Task: estimate the RPBE on rescaled r2SCAN geometries result for a free-standing 0.68 nm thick (112) film of NbAs (space group I41md) (6 atomic layers, unlike faces with the top one Nb-terminated, with 3.2 O atoms/nm² adsorbed in an ordered layer on the top face, in a competing spin state with moments of up to 0.6 μB that sum to 1.28 μB) (remark: functionals differ widely on its moments).
Answer: energy per 13-atom cell relative to the spin state with moments of up to 0.17 μB summing to 0.34 μB 0.00 eV